DFT results

| crystal | system | method | remark | result |
|---|---|---|---|---|
| a-SiO2 | one N2 molecule | transition-state theory on PBE0-D3(BJ) on r2SCAN+rVV10 geometries | not checked against measurements; a learned potential made the glass; uncertain by an order of magnitude or more | log10 of the permeability in mol/(m s Pa) (dilute gas, 25 °C, median over 5 cells) -31.1; log10 of the permeability in mol/(m s Pa) (dilute gas, 200 °C, median over 5 cells) -25.2; log10 of the permeability in mol/(m s Pa) (dilute gas, 400 °C, median over 5 cells) -22.1; log10 of the permeability in mol/(m s Pa) (dilute gas, 900 °C, median over 5 cells) -18.9 |
| amorphous SiBCN with 8% H (modelled as Si28B24N54C8H10) | one CH4 molecule, at one cell's bottleneck, in a ring of 3 Si, 4 B, 1 C and 6 N atoms, centred 1.37 Å from the nearest atom of the undisturbed glass, closest contact H to H 1.90 Å | transition-state theory on r2SCAN+rVV10 | not checked against measurements; the glass is a bond-switching model; for the intact gas, which may also react with the glass; uncertain by an order of magnitude or more; a real film may be far more permeable | log10 of the permeability in mol/(m s Pa) (that cell's, dilute gas, 200 °C) -46.8; log10 of the permeability in mol/(m s Pa) (that cell's, dilute gas, 400 °C) -37.5 |
| amorphous porous organosilicate (SiCOH) with a 2:3 molar ratio of methyl groups to silicon (Si27C18O45H54 structural model) | one H2 molecule, one amorphous cell, at the diffusion path's bottleneck, nearest atom 2.78 Å from its center in the gas-free matrix, minimum penetrant–matrix distance H–H 2.83 Å | transition-state theory on r2SCAN+rVV10 | not checked against measurements; the glass is a bond-switching model; may be far too high, as there is hardly a barrier; a lower path may be missing; uncertain by an order of magnitude or more; a real film may be far more permeable | log10 of the permeability in mol/(m s Pa) (that cell's, dilute gas, 25 °C) -11.3; log10 of the permeability in mol/(m s Pa) (that cell's, dilute gas, 200 °C) -11.3; log10 of the permeability in mol/(m s Pa) (that cell's, dilute gas, 400 °C) -11.1 |
| SiCO glass without hydrogen (carbon content 9 at.%, represented by Si42C10O64) | one CH4 molecule | transition-state theory on r2SCAN+rVV10 | not checked against measurements; the glass is a bond-switching model; uncertain by an order of magnitude or more; a real film may be far more permeable | log10 of the permeability in mol/(m s Pa) (dilute gas, 200 °C, median over 5 cells) -29.2; log10 of the permeability in mol/(m s Pa) (dilute gas, 400 °C, median over 5 cells) -25.1; log10 of the permeability in mol/(m s Pa) (dilute gas, 900 °C, median over 5 cells) -20.7 |
| organosilicate glass (SiCOH) with 25% of its bridges as Si-CH2-Si (Si32C16O48H32 model) | one CO2 molecule | transition-state theory on r2SCAN+rVV10 | not checked against measurements; the glass is a bond-switching model; may hold only below about 10^4 Pa; uncertain by an order of magnitude or more; a real film may be far more permeable; in some cells a lower path may be missing | log10 of the permeability in mol/(m s Pa) (dilute gas, 25 °C, median over 5 cells) -21.9 |
| amorphous SiOCN with 11% H (modelled as Si40O40N18C10H14) | one Cl2 molecule | transition-state theory on r2SCAN+rVV10 | not checked against measurements; the glass is a bond-switching model; for the intact gas, which may also react with the glass; may be too low, as a cell with no path isn't counted; uncertain by an order of magnitude or more; a real film may be far more permeable | log10 of the permeability in mol/(m s Pa) (dilute gas, 200 °C, median over 2 cells) -21.0; log10 of the permeability in mol/(m s Pa) (dilute gas, 400 °C, median over 2 cells) -19.5 |
| amorphous Si36F8O68 representing fluorosilicate glass (SiOF) with 7 at.% F | one Ne atom, diffusion bottleneck of a single cell, in an Si7O7 ring, centered 2.04 Å from the closest atom of the guest-free glass, closest contact d(Ne–O) = 2.49 Å | transition-state theory on r2SCAN+rVV10 | not checked against measurements; the glass is a bond-switching model; uncertain by an order of magnitude or more; a real film may be far more permeable | log10 of the permeability in mol/(m s Pa) (that cell's, dilute gas, 25 °C) -17.2; log10 of the permeability in mol/(m s Pa) (that cell's, dilute gas, 200 °C) -15.9; log10 of the permeability in mol/(m s Pa) (that cell's, dilute gas, 400 °C) -15.2; log10 of the permeability in mol/(m s Pa) (that cell's, dilute gas, 900 °C) -14.5 |
| methylated silica glass (SiCOH) with three Si atoms per methyl group (simulation cell Si30C10O55H30) | one NH3 molecule, bottleneck geometry for a single cell: centre to nearest atom of the empty glass 1.92 Å, shortest guest–glass separation N···H 2.20 Å | transition-state theory on r2SCAN+rVV10 | not checked against measurements; the glass is a bond-switching model; may hold only below about 10^5 Pa; uncertain by an order of magnitude or more; a real film may be far more permeable | log10 of the permeability in mol/(m s Pa) (that cell's, dilute gas, 25 °C) -14.2 |